Simulation summary

r²SCAN + defect scattering theory predicts that the oxygen-vacancy pair ($\mathrm{O_{i}}$–$\mathrm{V_{Al}}$) in Cu$_3$Al (space group Pmmn) (in the setting with a < b) (remark: not checked against measurements; only metastable, as the same atoms are lower as a pair) has a Tr(Δρ$_0$)/(3c) (c → 0) of 15.5 μΩ cm per at.%, a Δρ$_0$,a/c in the dilute limit of 12.2 μΩ cm per at.%, a residual resistivity increase per at.% of defects along [010], dilute limit of 17.2 μΩ cm per at.% and a c-axis residual resistivity per atomic percent in the dilute limit of 17.2 μΩ cm per at.%.